Computed values

Zr8Ge8Sb2AsTe5 in Pmm2 by r2SCAN meta-GGA → E_f -0.81 eV/atom
Na6Ca4(O2)(SO4)6 in P1, triclinic by r2SCAN meta-GGA → bulk modulus 47 GPa
Cd3BeTe4 in I-42m, tetragonal, point defect H_{i} by r2SCAN+rVV10, against HSE06's band edges → depth of the donor charge transition level from the CBM 1.15 eV, energy of the defect's acceptor level (E_VBM = 0) 0.92 eV, min(ET − EV, EC − ET) for the deepest defect level 0.92 eV, formation energy of H_i⁺ at the VBM 1.09 eV
Rb2NiTe2 in C2/m, monoclinic by r2SCAN+rVV10 → E_f -0.79 eV/atom
PtAl3 in Cmcm by r2SCAN meta-GGA → ρ 6.82 g/cm^3, energy relative to competing phases 12 meV/atom, atomisation energy per atom 4.84 eV/atom, DOS at the Fermi level 0.28 per eV per atom
LiMg14InSeS15 in Cm by HSE06 hybrid DFT → volume 22.9 Å³/atom
ordered BeGe0.5Si0.5N2(010) surface in Pmc21, orthorhombic by r2SCAN meta-GGA → γ_surf 2.05 J/m2
CsHf2O3N in Imm2 by r2SCAN meta-GGA → magnetic moment per atom 0.00 μB/atom
Ta2Te3O14 in P21/c, monoclinic by HSE06 hybrid DFT → calculated smallest valence-to-conduction band separation at the same k-point 2.89 eV
Be2PoTe in Pmc21, orthorhombic by r2SCAN+rVV10 → volume 23.6 Å³/atom
Ca5Te3 in I4/mmm, compare: mixture by DFT (PBEsol) → PBEsol band gap 0.00 eV
Ta2Ni4Ir3Al6 in R-3m, rhombohedral, non-spin-polarized by r2SCAN meta-GGA → volume 14.1 Å³/atom